First-principles data

Q: What does r2SCAN+rVV10 give for a surface Rh atom (bonded to 9 Rh, and to C and W of the adsorbate; 0.2 Å above the adsorbate-free surface's top heavy atom; one of 2 alike) beside reacted W(CO)6 (split into C4O4W (on Rh) and 2 × CO (on Rh)) on clean Rh(111) (coverage 1.01 per nm²) (remark: other products may be lower)?
A: The d_min(Rh–Rh) is 2.62 Å, the length of the longest rhodium–rhodium bond is 2.82 Å, the surface–adsorbate Rh–C bond length is 2.05 Å and the surface–adsorbate Rh–W bond length is 3.15 Å.